First-principles data

1. monoclinic Sb$_{6}$S$_{2}$Se$_{3}$Te$_{4}$ (Cm): PBE+D3(BJ) volume 27.8 A^3/atom
2. orthorhombic HfSi$_{2}$N$_{4}$ (Imma): PET-MAD-S 1.6+D3(BJ) (machine-learned potential) volume 9.9 A^3/atom
3. In4Se3S (P3m1): LDA volume 27.1 A^3/atom
4. orthorhombic AuCuSn$_{2}$ (Pnnm): MACE-MPA-0 (machine-learned potential) volume 21.7 A^3/atom
5. rhombohedral Al$_{5}$P$_{2}$As$_{2}$Sb (R3m): GFN1-xTB (tight binding) volume 22.1 A^3/atom
6. monoclinic Sc$_{4}$InN$_{5}$ (C2/m), -0.5% uniaxial strain along [010]: PET-MAD-S 1.6 (machine-learned potential) volume 11.5 A^3/atom
7. monoclinic AuAgSn$_{3}$ (C2): PBEsol volume 23.0 A^3/atom
8. cubic RbS$_{4}$I (F$\bar{4}$3m): MACE-MPA-0 (machine-learned potential) volume 47.8 A^3/atom